Simulation summary

Task: estimate the r2SCAN+rVV10 result for Ba2Bi2Pt (space group C2/m, No. 12) (remark: metallic, and in good metals electrons carry most of the heat).
Answer: B/G ratio 2.32, longitudinal speed of sound 2.68 km/s, shear wave velocity 1.40 km/s, average elastic wave velocity vm 1.57 km/s, Debye temp. 145 K and minimum lattice thermal conductivity 0.29 W m-1 K-1

Task: estimate the r2SCAN+rVV10 result for Nb2PdSe6 (space group C2/m) (remark: metallic, and in good metals electrons carry most of the heat).
Answer: B/G ratio 1.89, longitudinal speed of sound 3.33 km/s, shear wave velocity 1.86 km/s, average elastic wave velocity vm 2.07 km/s, Debye temp. 219 K and minimum lattice thermal conductivity 0.50 W m-1 K-1

Task: estimate the r2SCAN+rVV10 result for Ba3GaMg (space group Cmcm, No. 63) (remark: metallic, and in good metals electrons carry most of the heat).
Answer: B/G ratio 1.50, longitudinal speed of sound 2.65 km/s, shear wave velocity 1.58 km/s, average elastic wave velocity vm 1.75 km/s, Debye temp. 150 K and minimum lattice thermal conductivity 0.27 W m-1 K-1

Q: What does r2SCAN meta-GGA give for Zr2Nb (space group C2/m) (remark: metallic, and in good metals electrons carry most of the heat)?
A: The B/G ratio is 3.15, the longitudinal speed of sound is 4.60 km/s, the shear wave velocity is 2.17 km/s, the average elastic wave velocity vm is 2.44 km/s, the Debye temp. is 262 K and the minimum lattice thermal conductivity is 0.65 W m-1 K-1.